Simulation summary

With GFN1-xTB (tight binding), we obtain for willemite-II Si3N4 (uniaxially strained by -1% along [111]) a strain energy of 1.066 meV per atom and a uniaxial stress (tension positive) of -3.301 GPa.